NaBiTe2 [P3m1] by DFT (LDA) (remark: doubtful) → effective mass of electrons 0.47 m0
ScTaO₄ [P2₁/c, No. 14], (001) biaxial strain, ε = -3.6% by DFT (PBE) (remark: doubtful) → effective mass of electrons 1.70 m0
ordered BaZr₀.₅Ti₀.₅O₃ [P4/mmm, No. 123], (001) biaxial strain, ε∥ = -2.25%, ε⊥ = 0 by DFT (PBE) → effective mass of electrons 0.60 m0
MgCdTe2 [P3m1] by DFT (LDA) → effective mass of electrons 0.10 m0
defect chalcopyrite HgGa2Se4 [I-4] by DFT (r2SCAN) → effective mass of electrons 0.14 m0
ordered Cd₀.₂Hg₀.₂Zn₀.₆S [R3m, No. 160], (0001) biaxial strain, ε∥ = +1.6%, ε⊥ = 0 by DFT (PBEsol) → effective mass of electrons 0.11 m0
ordered Cd₀.₈Zn₀.₂S₀.₆Se₀.₄ [R3m, No. 160] by DFT (PBEsol) → effective mass of electrons 0.08 m0
Al₃B₂P₂As₃ [R3m, No. 160], (112̄0) biaxial strain, ε = -1% by DFT (PBE) (remark: doubtful) → effective mass of electrons 0.40 m0
In₄Al₂P₅Sb [Pm, No. 6], -1.5% uniaxial strain parallel to [001] by DFT (PBEsol) → effective mass of electrons 0.09 m0
YSc₂In₂N₅ [R3m, No. 160], +1.5% uniaxial strain parallel to [112̄0] by DFT (r2SCAN) (remark: doubtful) → effective mass of electrons 0.58 m0
InS [C2/m], +0.5% biaxial strain in the (001) plane by rev-vdW-DF2 → effective mass of electrons 0.26 m0; vs observed: unstrained InS (orthorhombic, Pnnm): electron mass = 0.4 m_e
NaMgBO3 [C2/c], -0.5% uniaxial strain along [100] by GLLB-SC → effective mass of electrons 0.52 m0